DFT results

crystal; symmetry; system; theory; remark; result
Hf1 N4 U3; Pm-3m; -; DFT-r2SCAN; doubtful; volume 13.7 Å^3/atom
KFeAs; P4/nmm; (100) surface, 9.6 Å film; DFT (LDA); -; theoretical band gap 0.00 eV
Ba1 Bi2 Li2 Sr1; P-3m1; -; DFT-HSE06; -; theoretical band gap 1.01 eV
Ca1 Ga6 Ni1; P4/mmm; point defect Al_Ga (9-fold site), 1-in-24 replacement; PET-MAD-S 1.6 (machine-learned potential); -; substitutional energy -0.13 eV
wurtzite-stannite Cu2CdSiSe4; -; point defect O_Se (site 2 of 3), 1-in-16 replacement; SevenNet-0 (machine-learned potential); -; substitutional energy -1.53 eV
Ca3ZrPd4; P4/mmm; -; vdW-DF3-opt1; -; density of states within about 0.2 eV of the Fermi energy 0.457 states/eV per atom
Cr3 Cs1 K2 Te6; C2/m; -; DFT-r2SCAN; -; "polycrystalline longitudinal sound velocity 3.540 km/s; polycrystalline transverse sound velocity 2.056 km/s; Debye temperature Θ_D from the average sound velocity 216.3 K"
(11-20)-oriented Al3 Pt4 Sc1 surface; R-3m; thickness t = 8.6 Å; DFT-HSE06; doubtful: it includes the strain energy of another functional's geometry; γ_surf 1.59 J/m²
Br4 Ca1 Tl2; P-1; -; vdW-DF3-opt2; -; "theoretical largest E_g near the Fermi energy 3.003 eV; theoretical HOMO-LUMO energy gap ΔE_HL 3.003 eV"
Si3 Sn1; Pm; -; DFT-r2SCAN; -; "lattice constant a 7.032 angstrom; b-axis lattice constant 4.006 angstrom; unit-cell edge length c 9.925 angstrom"
Co3 Ti1; -; (0001)-cut slab, roughly 8 Å in thickness, outermost Ti sites occupied by Pt; WC; -; net magnetic moment μ 0.93 μB per atom
Mn3 Ni1 Si4 Y2; P-4m2; -; vdW-DF2; -; net magnetic moment μ 0.47 μB per atom
Pt4 Se7 Ta1 Te3; P3m1; point defect Br_Se (site 5 of 7), 1-in-21 replacement; r²SCAN+D3(BJ); -; density of states within about 0.4 eV of the Fermi energy 0.378 states/eV per atom
Hf3 Se9 Te1 Ti2; P3m1; vanadium-for-Hf substitution (site 1 of 3), 1-in-9 replacement; PET-OMat-S (machine-learned potential); doubtful: it includes the strain energy of another functional's geometry; substitutional energy 2.31 eV
(1 1 0)-oriented Rh1 Ru1 Ti2 surface; Fm-3m; thickness t = 10.8 Å; WC; -; electron work function 4.46 eV
Ba1 Fe1 N3; C2/m; -; DFT-r2SCAN; -; net magnetic moment μ 0.24 μB per atom
BaCa3Se4; P4/mmm; -; rev-vdW-DF2; doubtful: it includes the strain energy of another functional's geometry; enthalpy of formation -2.04 eV atom⁻¹
Al1 C1 O1 Y1; R-3m; -; DFT-HSE06; -; volume 13.3 Å^3/atom
(11-20)-oriented Co1 Ir2 Ru2 surface; R3m; thickness t = 9.3 Å; DFT-r2SCAN; -; "density of states within about 0.2 eV of the Fermi energy 1.083 states/eV per atom; spin polarization ratio near the Fermi energy -2.72 %; maximum atom-resolved spin moment 2.101 μB"
Au5 Nb1; P2/m; -; MACE-MPA-0 (machine-learned potential); doubtful: it relaxed to a cell whose proportions differ from the given one's by over 8%; bulk modulus 144 GPa
Ga1 Mg1 N3 Sn1; Cc; neutral point defect V_Sn, 36-atom supercell, referenced to the pure elements; r²SCAN+rVV10; doubtful: it includes the strain energy of another functional's geometry; energy of formation 7.72 eV
Al3 Ca2 Pt4 Si1; P-4m2; neutral point defect Ca_Pt (site 1 of 3), 30-atom supercell, referenced to the pure elements; DFT-PBEsol; -; energy of formation 2.91 eV
Al2 Mn1 O8 W1; Cmmm; neutral point defect Al_W, 48-atom supercell, referenced to the pure elements; DFT-r2SCAN; doubtful; energy of formation 3.26 eV
(0 0 1)-oriented Co1 Ti1 surface; Cmcm; thickness t = 7.9 Å; DFT-r2SCAN; -; "avg. NN distance r_NN 2.412 angstrom; height difference between the highest and lowest nuclei in the film 6.220 angstrom; minimum distance between any two atoms 2.354 angstrom"
SrIn2N2; P63/mmc; -; DFT-HSE06; -; "theoretical largest E_g near the Fermi energy 1.125 eV; theoretical HOMO-LUMO energy gap ΔE_HL 1.125 eV"
Ag1 Bi1 In1; F-43m; neutral point defect V_Bi, 24-atom supercell, referenced to the pure elements; PET-OMat-S (machine-learned potential); -; energy of formation 0.44 eV
As1 Nb10 Sn3 Ta2; Pmmm; -; DFT-HSE06; -; density of states within about 0.4 eV of the Fermi energy 0.750 states/eV per atom
As1 Ba1 Cu1; P6_3/mmc; neutral point defect F_i, 24-atom supercell, referenced to the pure elements; rMS-RPBEl; doubtful: it includes the strain energy of another functional's geometry; energy of formation -3.27 eV
(1 0 0)-oriented Al1 Ga1 S4 Sr1 surface; P4/nbm; thickness t = 11.0 Å; rev-vdW-DF2; -; IP 6.54 eV
B2 Ga1 P2 Sb1; P3m1; neutral point defect B_i, simulation box of 24 atoms; DFT-HSE06; -; theoretical HOMO-LUMO energy gap ΔE_HL 0.000 eV
LuSeO3F; P21/m; (100) surface, 8.5 Å film; r²SCAN+rVV10; -; γ_surf 0.62 J/m²
(1 0 0)-oriented As1 P1 Sr2 Zn1 surface; Cmc2_1; thickness t = 4.2 Å; DFT-PBEsol; -; theoretical band gap 0.38 eV